PET-OMAD-S (machine-learned potential) run on trigonal BiI6KMg in P312, no. 149 finished: average volume per atom = 43 Å^3/atom